First-principles data

* single aluminum adatom on a bare TiN(100) surface: rev-vdW-DF2 (remark: the same calculation in r2SCAN+rVV10 missed its lab check on metal adatoms) ΔE_ads from the free atom (negative = exothermic) -2.610 eV
* individual Mo adatom on Ta(110) at +1.5% (tensile) in-plane biaxial strain: r2SCAN+rVV10 (remark: this method missed its lab check on metal adatoms) ΔE_ads from the free atom (negative = exothermic) -4.891 eV
* Ru/W2N(001) (single adatom, clean surface, tetragonal β-Mo2N structure type): rev-vdW-DF2 (remark: the same calculation in r2SCAN+rVV10 missed its lab check on metal adatoms; the adatom is metastable, as it's lower once it enters or rearranges the surface; the surface is metastable, as it has a lower form) ΔE_ads from the free atom (negative = exothermic) -6.153 eV
* single Os atom adsorbed on Os(0001): r2SCAN+rVV10 (remark: this method missed its lab check on metal adatoms) ΔE_ads from the free atom (negative = exothermic) -6.763 eV
* lone C ad-atom on Ni(111): r2SCAN+rVV10 (remark: not checked against measurements) ΔE_ads from the free atom (negative = exothermic) -6.657 eV
* a single Nb adatom on two layers of pseudomorphic Nb on W(110): GGA-PBEsol (remark: the same calculation in r2SCAN+rVV10 missed its lab check on metal adatoms; functionals disagree on its spin; the added element's arrangement is assumed) ΔE_ads from the free atom (negative = exothermic) -5.644 eV
* individual Mo adatom on Rh(111) at +1.5% (tensile) in-plane biaxial strain: RPBE (remark: the same calculation in r2SCAN+rVV10 missed its lab check on metal adatoms) ΔE_ads from the free atom (negative = exothermic) -4.481 eV
* a single Ru adatom on two layers of pseudomorphic Ir on Ru(0001): RPBE (remark: the same calculation in r2SCAN+rVV10 missed its lab check on metal adatoms; functionals disagree on its spin; the added element's arrangement is assumed) ΔE_ads from the free atom (negative = exothermic) -4.636 eV